Task: estimate the DFT (r2SCAN) result for Gd5Y3O12 (C2/c).
Answer: heat of formation -3.8 eV per atom

Q: What does r²SCAN+rVV10 give for Ag3Sn4Se8 (C2/m)?
A: The heat of formation is -0.3 eV per atom.

Task: estimate the DFT (r2SCAN) result for MnCo5Ge2 (I4/mmm).
Answer: heat of formation 0.0 eV per atom

Q: What does r²SCAN+rVV10 give for La4Bi3 (I-43d)?
A: The heat of formation is -1.1 eV per atom.

Task: estimate the r²SCAN+rVV10 result for Cs4InBi3 (P21/c) (non-spin-polarized).
Answer: heat of formation -0.5 eV per atom

Q: What does DFT (r2SCAN) give for W2Al3Ge (C2)?
A: The heat of formation is -0.1 eV per atom.

Q: What does DFT (LDA) give for Hf2C (P-3m1)?
A: The heat of formation is -0.7 eV per atom.

Q: What does DFT (r2SCAN) give for Zr6Nb2O17 (C2)?
A: The heat of formation is -3.5 eV per atom.

Q: What does DFT (r2SCAN) give for CuAl3As2Se2 (P-4m2)?
A: The heat of formation is -0.7 eV per atom.

Task: estimate the DFT (r2SCAN) result for rock-salt TmBi.
Answer: heat of formation -1.0 eV per atom

Q: What does hybrid DFT (HSE06) give for Ba2LaTaO6 (C2/m)?
A: The heat of formation is -3.2 eV per atom.

Task: estimate the DFT (r2SCAN) result for Gd3Si2O8Br (Ima2).
Answer: heat of formation -3.4 eV per atom

Q: What does DFT (r2SCAN) give for Mg7ReO6(O2)5 (P1)?
A: The heat of formation is -1.8 eV per atom.

Q: What does r²SCAN+rVV10 give for Nd4ZnTe3 (Cmmm)?
A: The heat of formation is -1.4 eV per atom.

Task: estimate the r²SCANh result for Mg15HgW8O40 (Cm).
Answer: heat of formation -2.6 eV per atom

Task: estimate the DFT (r2SCAN) result for Zn2TeO5 (C2/c).
Answer: heat of formation -1.4 eV per atom